Calculated properties

Formula	Space group	System	Theory	Result
beta-AlGaO₃	-	(100) surface	r2SCAN meta-GGA	surface energy 0.84 J/m²
alpha-As₂Te₃	-	-	r2SCAN+D4	magnetic moment 0.00 μB per atom
In6Se7	P21/m	-	HSE06 hybrid DFT	magnetic moment 0.00 μB per atom
tetragonal CdCeO₈P₂	No. 119	-	r2SCAN+rVV10	density 5.05 g/cm³; energy above competing phases -39 meV/atom; cohesive energy 5.66 eV/atom
rhombohedral N₂ScTi	No. 166	wavelength: 633, thickness: 10	r2SCAN meta-GGA	contrast of the reflectance between polarisations at 633 nm 7 points
monoclinic CaGa₂Li₃	No. 12	-	DFT (PBEsol)	magnetic moment 0.00 μB per atom
monoclinic Ba₂N₂O₁₁Ti₆	No. 8	-	r2SCANh	magnetic moment 0.00 μB per atom
rhombohedral NiSiSr₂	No. 160	-	DFT (PBEsol)	bulk modulus 26 GPa
monoclinic P₂Se₅	No. 14	-	r2SCAN+rVV10	shear modulus 8 GPa; Young's modulus 21 GPa
tetragonal BaGeNa₂O₄	No. 121	-	HSE06 hybrid DFT	magnetic moment 0.00 μB per atom
orthorhombic CaN₃Ti₂	No. 71	-	r2SCAN with the coupling to phonons	Sommerfeld coefficient γ in r2SCAN, with any correction for spin-orbit coupling 7.67 mJ/(mol K²)
calcite-type AlBO₃	-	-	DD-r2SCANH	excess of the least direct gap over the band gap by DD-r2SCANH 0.11 eV